DFT results

At the DFT (r2SCAN) level, Ba<sub>2</sub>Ga<sub>3</sub>Te<sub>6</sub>O<sub>16</sub>F<sub>5</sub> (P4/mbm) shows an electrons per atom (filled shells, Te 5s) of 1.4, a band centre from the valence band top (filled shells, Te 5s) of -7.86 eV, an electrons per atom (filled shells, Te 5p) of 1.9, a band centre from the valence band top (filled shells, Te 5p) of -3.84 eV, an electrons per atom (filled shells, O 2p) of 5.0 and a band centre from the valence band top (filled shells, O 2p) of -2.28 eV. According to hybrid DFT (HSE06), Mn2FeMoO6 (P1) has a calculated band gap of 1.21 eV. At the r2SCAN shifted to the HSE06 gap level, Sc<sub>2</sub>O<sub>2</sub>Se (P6<sub>3</sub>/mmc) shows a refractive index at 589 nm (across c) of 2.61 and a refractive index at 589 nm (along c) of 2.70. At the DFT (r2SCAN) level, Fe<sub>5</sub>Co<sub>6</sub>Ir (Cmmm) shows a resistivity times mean free path along worst axis of 19.1 ×10⁻¹⁶ Ω m² and a spin polarisation of current of 62 %.